We ran DFT (PBE) on CsY$_2$Te$_3$ (P$\bar{6}$m2) and found that its net magnetic moment is 0.0 μB per atom. We ran r2SCAN meta-GGA on Ba$_2$Ag$_{10}$S$_7$ (P1) and found that its net magnetic moment is 0.0 μB per atom.